Task: estimate the B3LYP-D4/C-PCM with no outer waters result for the [Mo(C₄H₃O₆)(OH)(H₂O)₂] species in an aqueous medium (octahedral, triplet, ligand bound by 1 alcohol O and 2 carboxyl O, protonated at alcohol O; ligand, in any protonation state: L-tartrate).
Answer: length of the Mo–O bond to the ligand's alcohol group 1.901 Å, shortest distance from Mo to a coordinated carboxyl O atom 2.059 Å, longest bond distance between Mo and a carboxyl O of the ligand 2.118 Å, bond distance between molybdenum and the hydroxyl oxygen 1.905 Å and Mo–Ow bond distance 2.175 Å